NaSbS₂ (R3m) by PBEsol → elastic constant C13 22.92 GPa, elastic constant C33 81.42 GPa, elastic constant C44 12.57 GPa, Poisson's ratio (Hill average) 0.302, longitudinal speed of sound in a polycrystal 4.399 km/s, transverse speed of sound in a polycrystal 2.345 km/s
CaCuF6 (R-3), -1.6% biaxial strain in the (0001) plane by r2SCAN+D3(BJ)-ATM → calculated band gap 0.00 eV